First-principles data

- clean (0001)-oriented α-Al2O3 surface, surface Al atom (bonded to 3 O, and to N of the adsorbate; 0.3 Å above the adsorbate-free surface's top heavy atom; one of 2 alike) beside reacted ZrCp(NMe2)3 (split into C6H18N3Zr (on Al and O) and C5H5 (on Al)), coverage 0.73 per nm²: PBEsol ΔSCF on r2SCAN+rVV10 geometries (remark: its lab check passed, but had no case like this; other products may be lower) aluminum 2p3/2 core-electron binding energy shift (ΔCEBE) from the same level in the substrate -0.41 eV